Computed values

C2H3BF4LiN (P2_1/c) by HSE → theoretical least direct gap 8.88 eV, theoretical band gap with spin-orbit coupling 8.87 eV